First-principles data

rhombohedral NiGdO₂ (space group No. 166) by PBEsol+SOC => calculated E_gap 0.0 eV